Simulation summary

Compound & Symmetry & Theory & Remark & Magnetic moment [μB per atom] \\
\hline
cadmium phosphorus triselenide & R-3 & vdW-DF3-opt2 & - & 0.00 \\
Cu3Ti2Zr2 & P6/mmm & PBE & - & 0.00 \\
yellow-phase RbSnI3 & Pnma & r2SCAN+rVV10 & - & 0.00 \\
UNi3O6 & R3 & r2SCAN+U & - & 0.20 \\
IrLu2SiTe & R3m & r2SCAN & - & 0.00 \\
SnInSBr & Pmn2_1 & optB86b-vdW & - & 0.00 \\
Pd2TbGe2 & I4/mmm & r2SCAN & 4f moments left out & 0.00 \\
Cd(HCO2)(OH) & Pmn2_1 & r2SCAN & - & 0.00 \\
La2Rh3Si5 & Ibam & r2SCAN & - & 0.00 \\
zirconium trichloride & P6_3/mcm & PBE & - & 0.03 \\
InPd2Ho & Fm-3m & r2SCAN & 4f moments left out & 0.00 \\
Al3Sc5 & P6_3/mcm & r2SCAN & - & 0.00 \\